Computed values

PBEsol gives the (110) surface of Hf4PdCu [P4/mmm] (9.0 Å film) a density of states within about 0.2 eV of the Fermi energy of 0.933 states/eV per atom.
N12 predicts that Mn_{Cr} in CrHfCN [Cm, monoclinic] (1/8 substitution) (remark: doubtful: it includes the strain energy of another functional's geometry) has an energy of substitution of 0.6 eV.
PBEsol gives SrCuBi [R3m, rhombohedral] an elastic constant C33 of 50.39 GPa, an elastic constant C44 of 13.90 GPa, a Poisson's ratio (Voigt–Reuss–Hill average) of 0.279, a longitudinal sound speed in the polycrystalline material of 3.145 km/s, a polycrystalline transverse sound velocity of 1.742 km/s and a Debye temperature (elastic) of 191.4 K.
HSE06 gives the CoGa2Al6(10-10) surface [P-62m, hexagonal] (thickness t = 5.9 Å) (remark: doubtful: it includes the strain energy of another functional's geometry) an E_surf of 1.0 J/m^2.
PBEsol predicts that the (001) surface of Pd8CuSi2 [Immm] (17.1 Å film) has an electron work function of 5.1 eV.
LDA predicts that Bi_{Ti} (next to 3 S and 3 Se) in Ti2Pt3S5Se5 [P1, triclinic] (1/4 substitution) (remark: doubtful: it includes the strain energy of another functional's geometry) has an energy of substitution of 3.7 eV.
PBEsol gives Mn_{Fe} in Fe2PdNi [I4/mmm, tetragonal] (1/16 substitution) a length of lattice vector a of 3.627 Å, a length of lattice vector c of 7.338 Å, a mean distance between the dopant and its 12 nearest neighbours of 2.594 Å and a relative change in volume per atom of 0.446 %.
r2SCAN predicts that Ge substituting for Ga in Ga2Al [P4/mmm] (1 in 36) has an energy of substitution of 0.3 eV.